Computed values

formula & symmetry & theory & remark & result \\
\hline
Al2Be3GeSe4 & C2 & r²SCAN+rVV10 & - & bulk modulus 71 GPa \\
HoTlSe2 & R-3m & r²SCAN+rVV10 & 4f moments left out & magnetic moment 0.00 Bohr magnetons per atom \\
Ga4As4H4ICl3 & Pm & an independent-particle absorption spectrum (r²SCAN+rVV10, shifted to HSE06's gap) & - & calculated absorption onset offset E_onset − Eg 0.44 eV; Δn(589 nm) 0.739; RI at 589 nm 2.66 \\
Sc4SnSb3 & Pm-3m & Meep, on r²SCAN & - & wire grid polarizer contrast ratio at 365 nm 30.1 dB; wire-grid transmission for the passed polarisation at 365 nm 65 % \\